DFT results

[AM05] RbVP2O8 (C2/m): heat of formation = -2.23 eV atom⁻¹
[DFT-r2SCAN] Be2Ag4SiGeS8 (Amm2): ρ_calc = 4.315 g/cm³, mean nearest-neighbour (NN) spacing = 2.246 angstrom, a = 7.113 angstrom, unit cell dimension b = 7.110 angstrom, unit-cell parameter c = 12.28 angstrom, average S-site bond length (4 nearest neighbors) = 2.360 angstrom
[DFT-r2SCAN] Mn4Ir3PtSn4 (P-43m), spins up-up-down-down: total magnetic moment per atom = 0.00 μB/atom
[PET-MAD-S 1.6 (machine-learned potential)] InNbH5 (Imma) (remark: without LO-TO splitting): highest Γ-point phonon frequency = 1791 1/cm
[PET-OMAD-S (machine-learned potential)] Al₂Ti₂O₇ (No. 15), under uniaxial strain of +0.75% in the [001] direction: E(ε) − E(0) = 0.153 meV atom⁻¹, σ (uniaxial, tension positive) = 0.468 GPa
[DFT-PBEsol] La₄AgS₇ (No. 12), (010) biaxial strain, ε = -1.2% (remark: doubtful: a missing or small moment may come from starting with too little spin, or none): density of electronic states g(E) within roughly 0.4 eV on either side of the Fermi level = 0.064 states/eV per atom
[r2SCAN+D3(BJ)] ordered Hf₀.₈Zr₀.₂S₁.₈Te₀.₂ (No. 156), (0001) biaxial strain, ε = +0.5%: density of electronic states g(E) within roughly 0.4 eV on either side of the Fermi level = 0.180 states/eV per atom, E(ε) − E(0) = 0.440 meV atom⁻¹, mean in-plane stress σ∥ (positive = tensile) = 0.769 GPa
[DFT (LDA)] V₅Au₇ (No. 12): density of electronic states g(E) within roughly 0.4 eV on either side of the Fermi level = 1.263 states/eV per atom, spin polarization P close to the Fermi level = 11.66 %, maximum spin magnetic moment on a single atom = 1.147 μB